ωB97M-V without VV10//ωB97X-D3(BJ) predicts that gaseous Rh(SiH3)(CO)4 (name: tetracarbonyl(silyl)rhodium) (remark: not checked against measurements) has a rotationally averaged electronic polarisability in the static limit of 18.3 Å^3.

harmonic transition-state theory on optB88-vdW//rev-vdW-DF2 gives the reaction [CH3][N]1[SiH]2[N]([CH3])[C]12[CH3]* → cyclo[C(CH3)(NCH3)N(CH3)SiH]* on Ir(111) (remark: the same calculation in rev-vdW-DF2 missed its lab check on barriers; a pose with a barely broken bond is lower; it probably has a faster way to split; further bonds break past the saddle) a log10 of the forward rate constant in s⁻¹ at 200 °C of 8.3, a log10 of the forward rate constant in s⁻¹ at 300 °C of 9.2 and a log10 of the forward rate constant in s⁻¹ at 400 °C of 9.7.

r2SCAN with HSE06 band edges gives Ge on Zn's site in ZnInGaO4 [R3m] (in the growth that favours it most, with chemical potentials relative to the elements of 0 eV for Ge and -0.42 eV for Zn) (remark: not checked against measurements) a ΔEf(q = +2) with the Fermi energy at the VBM of -5.39 eV and a defect formation energy at mid-gap of -2.36 eV.

HSE06 on r2SCAN geometries gives a Ga atom (neighbours O at 1.86, 1.89, 2.00, 2.03, 2.08 and 2.24 Å; nearest metal Ga at 2.77 Å; 4.28 Å from the defect) at interstitial H (charge 0; as H on metal; nearest metals Ga at 2.0 Å, Ga at 2.7 Å, Ga at 2.8 Å, Ga at 3.0 Å and Ga at 3.1 Å) in amorphous ternary oxide containing indium and gallium in a mole ratio of 1 to 2 (remark: a learned potential made the glass; this method's Ga and In couplings were 30 to 70% too small in two measured radicals; the isotropic part lacks core polarization; this form is never the stable one in HSE06) an A_iso(⁶⁹Ga) of 14.8 MHz, a smallest-magnitude principal component of the ⁶⁹Ga HFC tensor of 13.9 MHz, an intermediate-magnitude principal value of the ⁶⁹Ga hyperfine tensor of 13.9 MHz and a largest-magnitude principal value of the ⁶⁹Ga hyperfine tensor of 16.6 MHz.

LDA predicts that Pca2_1 ZrO2:(Y,Ge) with 12.5% Y and 6.25% Ge on the cation sublattice and 3.12% charge-compensating V_O on the O sublattice (unstressed, disorder represented by a single Zr26Y4Ge2O62 quasirandom cell) (remark: the polar phase is strongly distorted) has an εr^S (static, mean) of 32.6, a static dielectric constant along the long a axis at fixed strain of 21.5, a static dielectric tensor component ε22 at constant strain of 27.3 and a κ along the polar axis c (static, fixed strain) of 49.1.

r2SCAN + T-matrix and Boltzmann transport predicts that Ge on C's site in 4H-SiC [P63mc] (4H polytype, hexagonal (h) C site, charge +1, 1 unpaired electron, no free-carrier scattering, averaged over directions) (remark: this method missed its lab check on dopants that give free carriers; the defect's scattering is probably a little low; leaves out scattering by the defect's spin or reorientation; rough, as it's largely extrapolated to long waves; rough, as its electronic state depends on the k-points) has a lattice part of the thermal conductivity at 300 K with 1 × 10²¹ defects per cm³ of 54.4 W/m-K.

transition-state theory on HSE06-D3(BJ)//r2SCAN+rVV10 gives tetrakis(dimethylamido)hafnium adsorbed on a full inhibitor layer of aniline (bound by aniline + OH* → C6H6N* + H2O; 4.5 per nm²), less one molecule per cell, on amorphous Al2O3 with 7.2 OH/nm² (in-plane cell area 1.11 nm²) (remark: not checked against measurements; one patch of a glass that a learned potential made; the slab has a lower form; with estimated vibrations) an Arrhenius parameter Ea of molecular desorption at 250 °C of 0.73 eV, a decadic logarithm of the molecular desorption rate constant in s⁻¹ at 150 °C of 10.4 and a decadic logarithm of the molecular desorption rate constant in s⁻¹ at 250 °C of 12.1.

r2SCAN on r2SCAN+rVV10 geometries predicts that a surface O atom (bonded to H and Si, and to Ir of the adsorbate; level with the adsorbate-free surface's top heavy atom) beside the adsorbed product of the step O-H* + Ir(EtCp)(cod) → O-Ir(cod)* + EtCpH (cod = 1,5-cyclooctadiene) on α-cristobalite SiO2(101) slab with single (Q3) silanols at a coverage of 4.9 nm⁻² (0.61 nm⁻² coverage) (remark: the product may have lower forms) has a ground-state q_Bader(O) of -1.38 e and a q_Bader(O) with the core hole (hole charge included) of -0.87 e.

PBEsol on r2SCAN geometries predicts that H on O's site (1.8 Å into the amorphous Al2O3 from the electrode's outer plane; nearest its centre are H at 0.0 Å, Al at 1.7 Å and Ti at 2.0 Å) in a stack of TiN(001)/amorphous Al2O3/TiN(001) with an excess of 5.2 O atoms nm⁻² (remark: atoms' shifts narrowly missed their lab check; one small model of the interface; the stack has a lower, rebuilt form) has an initial-state O 1s core-electron binding energy shift (ΔCEBE) induced by the defect on one atom lying 2.9 Å from its centre, the lower in value of 2 classes at that radius of -0.03 eV, an initial-state O 1s core-level shift (CLS) in binding energy due to the defect for a single atom at 2.9 Å from its centre (higher in value of 2 inequivalent sites there) of 0.08 eV, a mean initial-state N 1s core-level shift (CLS) in binding energy due to the defect for 2 atoms at 2.9 Å from its centre of 0.11 eV, an initial-state O 1s core-electron binding energy shift (ΔCEBE) induced by the defect on one atom lying 3.0 Å from its centre, the lower in value of 2 classes at that radius of 0.04 eV, an initial-state O 1s core-level shift (CLS) in binding energy due to the defect for a single atom at 3.0 Å from its centre (higher in value of 2 inequivalent sites there) of 0.15 eV and an initial-state Ti 2p binding energy shift due to the defect, for a single atom 3.3 Å from the defect centre of 0.05 eV.

ωB97X-D3(BJ) gives the vapor-phase ligand metathesis of GaF3 with BCl3 giving GaClF2 and BCl2F a reaction entropy ΔSr (298 K, 1 bar) of 17.9 J/(mol K) and a vibrational zero-point term in ΔrH of 1.9 kJ mol⁻¹.

ωB97M-V//ωB97X-D3(BJ) predicts that the gas-phase dissociative ionization e⁻ + TaCl3Br → TaCl3⁺ + Br + 2 e⁻ (remark: not checked against measurements) has a thermodynamic threshold energy at 0 K of 11.21 eV.

RPBE predicts that the hop of a single In impurity into an adjacent Ta vacancy in Ta [Im-3m, #229] (d = 2.86 Å, Δ(x, y, z) = (0.5, 0.5, 0.5) in fractional coordinates) (remark: not checked against measurements) has a forward hop barrier of 0.64 eV.

RPBE gives boron substituted for silicon at the (101) twin boundary in C54-structured TiSi2 (1 solute atom per 0.80 nm², axes chosen with a < b < c) (remark: not checked against measurements) a minimum segregation energy over all sites, relative to a substitutional site in bulk TiSi2 (negative if bound) of -0.67 eV.

DLPNO-CCSD(T)/CBS//B3LYP-D4 plus ωB97M-V/SMD solvation predicts that aqueous-phase Si–Br cleavage through HF attack on a Si(SiH3)3–Br cluster representing silicon after halogen etching (explicit solvation by 3 further H2O, 1 mol dm⁻³ etchant, by an associative mechanism) (remark: this method missed its lab check; rough, as its top isn't a saddle) has a Δ‡G at 25 °C (greatest increase from the reactants or any preceding local minimum) of 50.6 kJ mol⁻¹ and a base-10 logarithm of the per-bond Eyring rate in s⁻¹ at 25 °C and an etchant concentration of 1 mol L⁻¹ of 3.9.

r²SCAN predicts that Mn(Ga) in β-Ga2O3 [C2/m, #12] (Ga site with O coordination number 6 and average bond distance 2.00 Å, supercell moment 3 μB for charge +1, 4 μB for charge 0) has a configuration coordinate displacement ΔQ for the +1/0 transition of 1.98 amu^½ Å and a peak atomic displacement for the +1/0 charge-state pair of 0.23 Å.

ωB97X-D3(BJ) gives gaseous GaCl2I⁺ (doublet, cation of: dichloroiodogallium) a mode 1 harmonic frequency (6 modes sorted low to high) of 45 cm-1, a mode 2 harmonic frequency (6 modes sorted low to high) of 103 cm-1, a mode 3 harmonic frequency (6 modes sorted low to high) of 116 cm-1, a mode 4 harmonic frequency (6 modes sorted low to high) of 192 cm-1, a mode 5 harmonic frequency (6 modes sorted low to high) of 427 cm-1 and a mode 6 harmonic frequency (6 modes sorted low to high) of 556 cm-1.

ωB97M(2) with measured sublimation enthalpies predicts that the reaction MoO2I2(g) + 2/9 (CH3)3CNH2(g) → Mo(s) + 8/9 CO2(g) + 1/9 N2(g) + 2/9 H2O(g) + 2 HI(g) (remark: the same calculation in ωB97M-V missed its lab check) has a heat of reaction at 298 K (ΔH) of 1.12 eV.

HSE06 (partly with r2SCAN force constants) + T-matrix and Boltzmann transport gives La(Si) in beta-Si3N4 (q = -1, La relaxed off-site to a vacancy–interstitial-like geometry, no electron–phonon scattering, defect density 1e20 cm⁻³, isotropic average) (remark: the same calculation in r2SCAN missed its lab check on dopants that give free carriers; the defect's scattering is probably a little low; this method makes the pure crystal's conductivity far too high) a lattice thermal conductivity at 300 K with a boundary scattering length of 20 nm of 15.0 W/m-K, a lattice thermal conductivity at 300 K with a boundary scattering length of 100 nm of 25.2 W/m-K and a lattice thermal conductivity at 300 K with a boundary scattering length of 1000 nm of 36.5 W/m-K.

HSE06 on r2SCAN geometries predicts that an O atom (bonded to 4 In; 2.86 Å from the defect) at an O vacancy (charge +2; the missing O was bonded to 3 In; nearest metals In at 2.0 Å, In at 2.3 Å, In at 2.7 Å, In at 3.2 Å and In at 3.3 Å) in amorphous ternary oxide containing indium and zinc in a mole ratio of 5 to 1 (remark: such values missed their lab check; a learned potential made the glass) has a ¹⁷O quadrupolar coupling constant C_Q of -1.59 MHz.

r2SCAN-D4//ωB97X-D3(BJ) gives the vapor-phase ligand metathesis of IrCl3 with Zn(C2H5)2 giving Ir(C2H5)Cl2 and Zn(C2H5)Cl (remark: not checked against measurements; a species has a lower, rearranged form; strong spin-orbit coupling is left out) an enthalpy of reaction at 298 K of -173.9 kJ mol⁻¹.

r2SCAN+rVV10 gives antipolar orthorhombic (Pbca) ZrO2 with La on 12.5% of the cation sites and compensating vacancies on 3.12% of the O sites, with the dopants clustered on neighbouring sites (Zr28La4O62 cell at its equilibrium lattice parameters) (remark: not checked against measurements) a calculated band-gap energy (counting any defect levels) of 4.01 eV.

HSE06 ΔSCF on r2SCAN geometries predicts that an O atom (of a hydroxyl; neighbours In at 2.13 Å (which has 6 O), In at 2.16 Å (5 O), Ga at 2.28 Å (6 O); H at 0.985 Å; 0.99 Å from the defect) at interstitial H (charge +1; as a hydroxyl; nearest metals In at 2.6 Å, Ga at 2.8 Å, In at 2.8 Å, Ga at 3.0 Å and Ga at 3.0 Å) in amorphous ternary oxide containing indium and gallium in a mole ratio of 1 to 1 (remark: a learned potential made the glass; without the cell's charged background, about 0.2 eV higher per unit of positive charge) has an O 1s chemical shift in binding energy, referenced to the average of all O sites in the defect-free film of 1.47 eV.

r2SCAN+rVV10 gives polar orthorhombic (Pca21) ZrO2 with In on 6.25% of the cation sites and compensating vacancies on 1.56% of the O sites (stress-free, one quasi-random Zr30In2O63 cell, uniform polarization reversal with oxygen crossing the cation planes, through Pbcm) (remark: this method missed its lab check; real films switch at far lower fields) a homogeneous-switching coercive field from the path's steepest slope, forward of 16.5 MV/cm and a homogeneous-switching coercive field from the path's steepest slope, backward of 14.5 MV/cm.

scalar-relativistic ωB97M-V predicts that a neutral Mg atom interacting with a neutral Cs atom in vacuum (lowest electronic state found, head-on collision, vs. center-of-mass energy) (remark: not checked against measurements) has a distance of closest approach at 1 eV of 2.900 Å, a distance of closest approach at 3 eV of 2.354 Å, a distance of closest approach at 10 eV of 1.834 Å, a distance of closest approach at 30 eV of 1.454 Å, a distance of closest approach at 100 eV of 1.065 Å and a distance of closest approach at 300 eV of 0.790 Å.